Calculated properties

conichalcite calcium copper arsenate hydroxide by r2SCAN+U -> 3d orbital population per Cu atom (occupied states) 9.2, band center ε_3d − E_VBM of occupied Cu states -3.18 eV, 1s orbital population per H atom (occupied states) 0.3, band center ε_1s − E_VBM of occupied H states -6.55 eV, 4s orbital population per As atom (occupied states) 0.5, band center ε_4s − E_VBM of occupied As states -8.72 eV
calcium lanthanum germanide (CaLaGe2) [Amm2] by r2SCAN meta-GGA -> average atomic basin volume of calcium from Bader analysis 15.2 Å³, average atomic basin volume of lanthanum from Bader analysis 25.7 Å³, average atomic basin volume of germanium from Bader analysis 31.2 Å³